First-principles data

4H-SiC (P63mc), Tc on Si's site, 4H polytype, charge +1, spin 1, on the quasi-cubic site of Si, about C3v symmetry, nucleus: Si with 4 C at 1.88 to 1.90 Å, 3.15 Å from the atom with the most spin, mean of 9 alike
functional: PBEsol on HSE06 geometries
remark: the isotropic part lacks core polarization
²⁹Si Fermi contact term: -21.3 MHz
²⁹Si dipolar hyperfine coupling T (A∥ = a_iso + 2T): -2.12 MHz

diamond cubic Si (Fd-3m), pair made of a substitutional gold impurity and a substitutional indium impurity (AuSi–InSi), charge -1, spin 1/2, about Cs symmetry, nucleus: Si with 3 Si at 2.32 to 2.35 Å and 1 Au at 2.35 Å, 4.13 Å from the atom with the most spin
functional: r²SCAN on HSE06 geometries
remark: rough, as it's sensitive to the k-mesh; the isotropic part lacks core polarization
²⁹Si Fermi contact term: 25.2 MHz
²⁹Si dipolar hyperfine coupling T (A∥ = a_iso + 2T): 1.39 MHz

low quartz (SiO₂), pair made of a gallium dopant on a silicon site and a zirconium dopant on a silicon site (GaSi–ZrSi), charge 0, spin 1/2, about C1 symmetry, nucleus: Si with 4 O at 1.60 to 1.62 Å, 3.46 Å from the atom with the most spin
functional: DFT-HSE06
remark: HSE06, which gave the structure, may spread the hole too far; the isotropic part lacks core polarization
²⁹Si Fermi contact term: 7.86 MHz
²⁹Si dipolar hyperfine coupling T (A∥ = a_iso + 2T): -0.63 MHz

beta-Si₃N₄, pair made of a carbon dopant on a nitrogen site and a silicon-on-nitrogen antisite (CN–SiN), charge +1, spin 1/2, on the N site with 3 Si at a mean 1.73 Å and the N site with 3 Si at a mean 1.73 Å, about C1 symmetry, nucleus: Si with 3 N at 1.71 to 1.72 Å and 1 Si at 2.21 Å, 2.21 Å from the atom with the most spin
functional: DFT-HSE06
remark: this charge is never the stable one; the isotropic part lacks core polarization
²⁹Si Fermi contact term: -20.7 MHz
²⁹Si dipolar hyperfine coupling T (A∥ = a_iso + 2T): -4.98 MHz